DFT results

r2SCAN with HSE06 band edges run on Sr2P2S6 (space group #14), hydrogen interstitial, Δμ at the growth limit of lowest defect ΔH_f finished: formation energy at the VBM for charge state +1 = -0.33 eV, formation energy at the VBM for charge state 0 = 2.29 eV, formation energy at the VBM for charge state -1 = 4.34 eV